{"formula": "wurtzite Al₀.₇₅Sc₀.₂₅N with 8.33% of the anions replaced by P", "case": "fully relaxed, single Al₃₆Sc₁₂P₄N₄₄ SQS, single domain", "xc": "HSE06", "remark": "not checked against measurements", "e33 [C/m2]": 2.20, "e31 [C/m2]": -0.60, "e15 [C/m2]": -0.21, "piezoelectric modulus e31,f of a laterally clamped film [C/m2]": -1.59}
{"formula": "α-quartz SiO2", "sg": "P3221", "case": "interstitial Au, net spin 1 μB at charge 0 and 0 μB at charge -1, in a metastable form at charge -1", "xc": "HISS", "remark": "one charge is never the lowest (negative U)", "mass-weighted structural difference ΔQ = (Σ mi ΔR_i²)^½ between charge states 0 and -1 [amu^½ Å]": 3.28, "peak atomic displacement for the 0/-1 charge-state pair [Å]": 0.26}
{"formula": "the Ta adatom on Si-terminated CuAl2-type Ta2Si(211)", "case": "top atoms shifted to the lowest form found in the cut's own cell", "xc": "RPBE + transition-state theory with r2SCAN vibrations", "remark": "the same calculation in r2SCAN missed its lab check on pure metals' adatoms; this form of the face wouldn't be stable in equilibrium", "log10 of the defect diffusivity along [-111] in cm²/s at 300 °C": -13.9, "decimal logarithm of the thickness-weighted surface mass diffusivity δD in cm³/s at 100 °C, [-111] direction, in the stoichiometric crystal": -38.2, "decimal logarithm of the thickness-weighted surface mass diffusivity δD in cm³/s at 300 °C, [-111] direction, in the stoichiometric crystal": -28.5, "decimal logarithm of the thickness-weighted surface mass diffusivity δD in cm³/s at 400 °C, [-111] direction, in the stoichiometric crystal": -25.8}
{"formula": "tetragonal (P42/nmc) Hf0.5Zr0.5O2 with Ga on 6.25% of the cation sites and compensating vacancies on 1.56% of the O sites", "case": "stress-free, one quasi-random Hf15Zr15Ga2O63 cell", "xc": "HSE06", "remark": "not checked against measurements; the tetragonal cell is distorted, and is tetragonal only on average", "one third of the trace of the optical dielectric tensor": 4.52}
{"formula": "Nb on Hf's site in a stack of monoclinic HfO2(010) between TiN(001) electrodes", "case": "3.1 Å from the electrode's outer plane at interface 1, in the monoclinic HfO2, at a site bonded to 7 O, 9.4×10¹³ per cm²", "xc": "LAK", "remark": "one site in one model; includes another atom's leaving its site; includes a wider rearrangement of the stack; another form of the defect shifts it differently; only its sign was checked against measurements", "change in electron barrier height, ΔΦB,n (positive = higher EWF) [eV]": 0.21}
{"formula": "gas-phase dissociative electron attachment e⁻ + FeCp(SiH3)(CO) → Fe(SiH3)(CO) + Cp⁻", "xc": "ωB97M-V//ωB97X-D3(BJ)", "remark": "not checked against measurements", "minimum energy thermochemically required for the reaction at 0 K [eV]": 1.34}
{"formula": "amorphous Si₃N₄, surface groups: 4.3 NH₂/nm² + 4.3 NH/nm²", "case": "reaction APTES → SiC9H23NO3* (in which the surface's N-Si bond parts; APTES = (3-aminopropyl)triethoxysilane), at a gas pressure of 10 Pa, in a 1.16 nm² simulation cell", "xc": "transition-state theory on ωB97M-V//r2SCAN+rVV10", "remark": "r2SCAN+rVV10 missed its lab check on sticking probabilities; its edge-sharing tetrahedra may be unusually reactive; one patch of a glass that a learned potential made; other bonds change too; the slab has a lower form; with estimated vibrations", "log10 of the backward rate constant (s⁻¹) at 250 °C": -3.3}
{"formula": "gas-phase reaction Ga(SiMe3)Cl2 → GaCl2 + SiMe3", "xc": "a collision-limit estimate on ωB97M(2)//PBE0-D3(BJ)", "remark": "not checked against measurements", "upper-limit estimate of log10(k∞ / s⁻¹) at T = 200 °C": -15.9, "upper-limit estimate of log10(k∞ / s⁻¹) at T = 300 °C": -9.9, "upper-limit estimate of log10(k∞ / s⁻¹) at T = 400 °C": -5.7}
{"formula": "a-In–Ga–Zn–O with cation ratio In:Ga:Zn = 3:1:1", "case": "In atom (bonded to 6 O at 2.14 to 2.50 Å), sample 1, generated by quenching, no defect introduced", "xc": "LAK on r2SCAN geometries", "remark": "such values missed their lab check, which had only other elements; a learned potential made the glass; the sign means little, as η is near 1", "nuclear quadrupole interaction constant C_Q(¹¹⁵In) [MHz]": 200}
{"formula": "Mo(NH₃)(PF₃)₅ bound to the (001) face of β-Mo₂N terminated by both molybdenum and nitrogen", "xc": "rev-vdW-DF2", "shortest interfacial F–Mo bond, adsorbate F to surface Mo [Å]": 2.44, "longest Mo–P bond in the adsorbed species [Å]": 2.37, "longest F–P bond in the adsorbed species [Å]": 1.65, "adsorbate Mo–N bond length [Å]": 2.33}
{"formula": "CHCHC(O)CHCHCCH* dissociation into CHCHC(O)CHCHC* and CH* on Mo(110)", "xc": "RPBE//rev-vdW-DF2", "remark": "not checked against measurements", "ΔE of reaction with adsorbates at infinite separation [eV]": -0.54}
{"formula": "rutile TiO2 with 2 Y for Ti and 1 O vacancy in 8 formula units", "case": "lowest arrangement found, (001) film at 0% biaxial strain, space group Imm2, the ideal rutile cell's axes a ≤ b", "xc": "PBEsol on r2SCAN+rVV10 geometries", "remark": "this method missed its lab check", "electronic dielectric constant along a": 5.34, "ε∞ (E ∥ b)": 5.34, "high-frequency dielectric constant along c": 5.90}
{"formula": "wz-AlN:Ga,Gd with 16.7% Ga and 16.7% Gd as percentages of all cation sites", "case": "fully relaxed, single Al₃₂Ga₈Gd₈N₄₈ SQS, single domain", "xc": "LDA", "remark": "the same calculation in r2SCAN+rVV10 missed its lab check", "d33 [pm/V]": 8.6, "d31 [pm/V]": -3.8, "d15 [pm/V]": -5.1, "substrate-clamped piezoelectric response d33,f along c [pm/V]": 5.58}
{"formula": "the reaction CH3NH2* → CH3NH* + H* on Si-terminated tetragonal WSi2(112)", "xc": "RPBE//rev-vdW-DF2", "activation energy from the adsorbed reactant [eV]": 0.98, "transition-state energy referenced to the vapour-phase reactant [eV]": 0.23}
{"formula": "gas-phase reaction Bi(NMe2)2 → Bi(NMe2) + NMe2", "xc": "ωB97M-V//PBE0-D3(BJ)", "remark": "not checked against measurements; a ground state's spin is unsure", "BDE_298 [kJ/mol]": 132.2, "G(products) − G(reactants) at 298 K and 1 bar [kJ/mol]": 77, "G(products) − G(reactants) at 500 K and 1 bar [kJ/mol]": 39, "G(products) − G(reactants) at 700 K and 1 bar [kJ/mol]": 1}
{"formula": "single W adatom on 1L-WS₂", "case": "unreacted adsorbed state", "xc": "HSE06+D3(BJ)//r2SCAN+rVV10", "remark": "the same calculation in r2SCAN+rVV10 missed its lab check", "E_bind vs. free atom (> 0 if bound) [eV]": 1.57}
{"formula": "the gas-phase dissociative electron attachment e⁻ + Ta(SiMe3)Cl4 → TaCl4 + SiMe3⁻", "xc": "B2GP-PLYP-D3(BJ)//ωB97X-D3(BJ)", "remark": "not checked against measurements", "minimum energy thermochemically required for the reaction at 0 K [eV]": 1.52}
{"formula": "amorphous In-Ga-Zn oxide (In:Ga:Zn = 5:1:6)", "case": "O atom (of a hydroxyl; neighbours Zn at 2.09 Å (which has 5 O), In at 2.13 Å (6 O); H at 0.978 Å; 0.98 Å from the defect) at interstitial H (charge -1; as a hydroxyl; nearest metals In at 2.5 Å, In at 2.6 Å, Zn at 2.6 Å, Zn at 2.7 Å and In at 2.9 Å)", "xc": "LAK on r2SCAN geometries", "remark": "such values missed their lab check; a learned potential made the glass; it may ionize in a larger cell; metals trap two of the electrons, and in HSE06 such forms are almost never as stable as charge +1; includes a lasting rearrangement of the glass", "oxygen-17 quadrupolar coupling C_Q [MHz]": 5.96, "quadrupole asymmetry parameter η": 0.71}
{"formula": "gas-phase dissociative electron attachment e⁻ + SiMe3(NEt2) → SiMe3⁻ + NEt2", "xc": "ωB97M-V//ωB97X-D3(BJ)", "remark": "not checked against measurements", "minimum energy thermochemically required for the reaction at 0 K [eV]": 3.18}
{"formula": "single Ag atom on suspended 1H-MoS₂ monolayer with a 21.8° 5-7 tilt grain boundary having S-S bonds", "case": "at its final position after adsorption", "xc": "r2SCAN+rVV10", "Bader effective charge of Ag, positive for electron loss [e]": 0.59, "nearest-neighbor Ag–S distance [Å]": 2.53}
{"formula": "H loss from cyclo[CH(CH₃)CH₂CH₂CH₂CH₂]* to the surface, giving cyclo[C(CH₃)CH₂CH₂CH₂CH₂]* + H*, on Ir(211)", "xc": "r2SCAN+rVV10//rev-vdW-DF2", "remark": "not checked against measurements", "ΔE of reaction with adsorbates at infinite separation [eV]": -0.89}
{"formula": "tetragonal molybdenum disilicide", "sg": "I4/mmm, #139", "case": "freestanding (110) thin film (t = 0.68 nm), 3-atomic-layer slab, ordered O adsorption on the top side at a coverage of 5.6 × 10¹⁴ atoms/cm²", "xc": "r2SCAN", "geometry-optimised interlayer separation (layers 1 and 2 from the top) [Å]": 2.228, "geometry-optimised interlayer separation (layers 2 and 3 from the top) [Å]": 2.222}
{"formula": "a-In–Ga–Zn–O with cation ratio In:Ga:Zn = 4:2:3", "case": "O atom (bonded to 3 In; 2.86 Å from the defect) at an O vacancy holding one H (charge +1; as H on metal; the missing O was bonded to 3 In; nearest metals In at 2.1 Å, In at 2.2 Å, In at 2.4 Å, In at 3.1 Å and In at 3.2 Å)", "xc": "HSE06 on r2SCAN geometries", "remark": "such values missed their lab check; a learned potential made the glass", "oxygen-17 quadrupolar coupling C_Q [MHz]": 5.91}
{"formula": "heavily antimony-doped 3C-SiC (F-43m) with 1.56% silicon-site substitution (7.6×10²⁰ cm⁻³)", "case": "periodic charge-neutral doping, pristine r2SCAN lattice constants, SOC not included", "xc": "TASK on r2SCAN geometries", "remark": "not checked against measurements", "free-electron-to-donor ratio n/ND": 1}
{"formula": "the gas-phase reaction TaEtCl4 → TaEtCl3 + Cl", "xc": "a collision-limit estimate on PBE0-D3(BJ)", "remark": "not checked against measurements", "upper-limit estimate of log10(k∞ / s⁻¹) at T = 200 °C": -23.8, "upper-limit estimate of log10(k∞ / s⁻¹) at T = 300 °C": -16.6, "upper-limit estimate of log10(k∞ / s⁻¹) at T = 400 °C": -11.6}
{"formula": "rhombohedral PZT 50/50", "sg": "R3m, #160", "case": "substitutional arsenic impurity at the lead site, 3a site, CN = 9 (O), d_avg = 2.77 Å", "xc": "r2SCAN with HSE06 band edges", "remark": "the host's gap is unsure; this method missed its lab check", "charge-state transition level (+3/+1) referenced to the VBM [eV]": 0.36, "charge-state transition level (+3/+1) under the CBM [eV]": 3.52}
{"formula": "gaseous RhH(C2H4)CpCl", "xc": "ωB97X-D3(BJ)", "permanent electric dipole moment (μ) [D]": 5.51}
{"formula": "outward diffusion of O at the Si-terminated MnP-type RhSi(011) surface", "case": "axes b < a < c, 1.3 O atoms/nm², from its most stable site up to 2.15 Å deep to that on the surface", "xc": "BEEF-vdW + harmonic transition-state theory on rescaled rev-vdW-DF2 geometries and vibrations", "remark": "not checked against measurements", "log₁₀ rate constant (s⁻¹) at 200 °C": 5.0, "log₁₀ rate constant (s⁻¹) at 300 °C": 6.4, "log₁₀ rate constant (s⁻¹) at 400 °C": 7.4}
{"formula": "amorphous In-Ga mixed oxide with a molar In-to-Ga ratio of 1:2", "case": "O atom (bonded to 1 In and 2 Ga; 3.18 Å from the defect) at an O vacancy (charge +2; the missing O was bonded to 4 Ga; nearest metals Ga at 2.1 Å, Ga at 2.1 Å, Ga at 2.1 Å, Ga at 2.2 Å and Ga at 3.3 Å)", "xc": "LAK on r2SCAN geometries", "remark": "such values missed their lab check; a learned potential made the glass", "oxygen-17 quadrupolar coupling C_Q [MHz]": 5.44}
{"formula": "gaseous WO(OMe)2", "case": "name: dimethoxooxotungsten", "xc": "ωB97M-V//ωB97X-D3(BJ)", "remark": "not checked against measurements", "first vertical ionization energy [eV]": 7.52, "AIE [eV]": 7.33, "adiabatic electron affinity EA_ad [eV]": 0.49}
{"formula": "amorphous indium zinc oxide (1:2 In:Zn) with one O replaced by F", "case": "in place of an O atom that was bonded to four Zn atoms at 1.88, 1.92, 1.94 and 2.12 Å", "xc": "r2SCAN", "remark": "a learned potential made the glass; not checked against measurements; one site in one model", "incorporation energy of ½F₂ into the O vacancy (initial charge 0, final charge +1, Fermi energy at the CBM, negative if exothermic) [eV]": -4.97, "incorporation energy of ½F₂ into the O vacancy (initial charge +2, final charge +1, Fermi energy at the CBM, negative if exothermic) [eV]": -3.92}
{"formula": "an isolated pair of neutral Co and Tc atoms", "case": "lowest electronic state found, spin-unrestricted", "xc": "scalar-relativistic r2SCAN", "difference between the numbers of majority- and minority-spin electrons at 0.25 Å": 2, "difference between the numbers of majority- and minority-spin electrons at 0.3 Å": 0.00, "difference between the numbers of majority- and minority-spin electrons at 0.35 Å": 2, "difference between the numbers of majority- and minority-spin electrons at 0.4 Å": 2, "difference between the numbers of majority- and minority-spin electrons at 0.45 Å": 2, "difference between the numbers of majority- and minority-spin electrons at 0.5 Å": 2}